antiferrodistortive SrTiO$_3$, Ir substituting for Ti, charge +2, spin 3/2, about C1 symmetry, nucleus: Ir with 6 O at 1.89 to 1.92 Å, part of the defect and with the most spin by r2SCAN on HSE06 geometries (remark: transition-metal guests' couplings missed their lab check; some of the distortion may be the host's own; the orbital term is left out, and may be large; the isotropic part lacks core polarization; in a test radical the isotropic part was over 25% off the all-electron value) => axial ¹⁹³Ir hyperfine coupling b (A∥ = a + 2b) 0.04 MHz